First-principles data

Crystal, Symmetry, Functional, DOS within ~0.4 eV of EF [states/eV per atom]
TaAl12, Im-3, revTPSS, 0.457